First-principles data

Ti2MnPt (space group P4/mmm) | DFT-r2SCAN | phonon energy at which the cumulative resistivity at 77 K reaches 50% of its total: 9.3 meV
silver(II) fluorosulfate (AgS₂O₆F₂) (space group P2₁/c) | DFT-r2SCAN | formation enthalpy: -1.3 eV atom⁻¹
KMn(CO3)F (space group P-6c2) | r2SCAN+U | constant-volume specific heat capacity at 298 K: 0.728 J g⁻¹ K⁻¹
Ca4NF5 (space group Immm), electrons | HSE06 with spin–orbit coupling | Seebeck coefficient at 900 K and a carrier concentration of 1e+18 cm⁻³: -557 μV K⁻¹ | Seebeck coefficient at 900 K and a carrier concentration of 1e+19 cm⁻³: -360 μV K⁻¹ | Seebeck coefficient at 900 K and a carrier concentration of 1e+20 cm⁻³: -175 μV K⁻¹